DFT results

| Formula | Symmetry | Case | Functional | Largest spin moment on one atom [μB] |
|---|---|---|---|---|
| Rb2NaFeBr6 | Immm | spins parallel | PBEsol | 3.770 |